Computed values

crystal; case; functional; remark; bond dissociation energy at 0 K [eV]
gas-phase dissociation MnCp(CO)2(PH3) → Mn(CO)2(PH3) + Cp; -; ωB97M-V//ωB97X-D3(BJ); "not checked against measurements; the double hybrid and the other functionals disagree"; 4.44
gas-phase dissociation WCl4(OiPr)2 → WCl4(OiPr) + OiPr; -; r2SCAN-D4//ωB97X-D3(BJ); not checked against measurements; 3.17
gas-phase dissociation NbF4(NHtBu) → NbF3(NHtBu) + F; -; PBE0-D3(BJ)//ωB97X-D3(BJ); not checked against measurements; 5.10
gas-phase dissociation Hf(NHMe)(NMe2)3 → Hf(NMe2)3 + NHMe; -; r2SCAN-D4//ωB97X-D3(BJ); not checked against measurements; 4.06
gas-phase AlH(NiPr2) fragmentation yielding AlH and NiPr2; -; CCSD(T)//ωB97X-D3(BJ); not checked against measurements; 2.43
the gas-phase dissociation CuCl(py) → Cu(py) + Cl; py: pyridine; CCSD(T)//ωB97X-D3(BJ); not checked against measurements; 5.13
gas-phase dissociation Zr(OMe)4(PH3) → Zr(OMe)3(PH3) + OCH3; -; r2SCAN-D4//ωB97X-D3(BJ); not checked against measurements; 4.49
the gas-phase dissociation Sb(SiMe3)Cl2 → SbCl2 + SiMe3; -; r2SCAN-D4//ωB97X-D3(BJ); not checked against measurements; 2.37
WHCl5 → WHCl4 + Cl (gas phase); -; CCSD(T)//ωB97X-D3(BJ); not checked against measurements; 2.17
the gas-phase dissociation Pt(CO)2(NMe3) → Pt(CO)(NMe3) + CO; -; r2SCAN-D4//ωB97X-D3(BJ); not checked against measurements; 0.94
the gas-phase dissociation Y(NH2)(NEtMe)2 → Y(NH2)(NEtMe) + NEtMe; -; r2SCAN-D4//ωB97X-D3(BJ); not checked against measurements; 3.31
WOCl4(AsH3) → WOCl3(AsH3) + Cl (gas phase); -; CCSD(T)//ωB97X-D3(BJ); "not checked against measurements; some of this molecule's thresholds have a large triples correction"; 2.50